DFT results

RbUO3Br [P2_1/m, No. 11] | HSE06 | calculated lowest direct bandgap: 3.52 eV | calculated band gap with SOC: 3.02 eV
perovskite CaIrO3(100) surface, slab: large | r2SCAN | E_ads(H) from r2SCAN: -1.285 eV
Mg2HgZnS4 [I-42m] | r2SCANh | calculated band-gap energy: 2.81 eV
Y3GaN2 [P63/mmc] | r2SCAN+rVV10 | E_form: -1.50 eV per atom
MnMoTeO6 [P2_12_12, No. 18] | r2SCAN+U+rVV10 | bulk modulus K: 67 GPa
MnPd2 [Pnma, No. 62] | r2SCAN, quasi-harmonic to first order | average linear CTE at 300 K (r2SCAN): 12.9 10⁻⁶/K | r2SCAN average linear TEC in the range 300–1000 K: 13.3 10⁻⁶/K | mode-averaged Grüneisen parameter at 300 K calculated with the r²SCAN functional: 2.17 | αV BT (300 K, r²SCAN): 5.80 MPa/K
MnGa35N36 [Cm, No. 8] | r2SCAN (remark: the magnetic order is undecided) | net magnetic moment μ: 0.06 μ_B/atom
PdSnF6 [R-3, No. 148] | r2SCAN | largest atom-resolved magnetic moment: 1.46 μ_B | magnetization: 0.00 T | energy change from FM to the most stable non-FM ordering: -5 meV per magnetic atom